Simulation summary

Ga<sub>2</sub>B<sub>2</sub>N<sub>3</sub>Sb [No. 160] by HSEsol → calculated band gap 0.00 eV
LaPtP [No. 187] by r²SCAN-L → energy of formation -1.47 eV per atom